DFT results

| Compound | Case | Functional | Remark | Smallest bond length d(Sn–N) [Å] | Largest bonded Sn–N distance [Å] | Length of the Sn-Ru bond to the substrate [Å] | Height above the topmost non-hydrogen atom of the adsorbate-free surface [Å] |
|---|---|---|---|---|---|---|---|
| bare Ru(0001) | Sn atom (in C6H18N3Sn; bonded to 3 N, and to Ru of the surface) of reacted Sn(NMe2)4 (split into C6H18N3Sn (on Ru) and C2H6N (on Ru)), coverage 0.99 per nm² | r²SCAN+rVV10 | other products may be lower | 2.06 | 2.19 | 2.56 | 2.3 |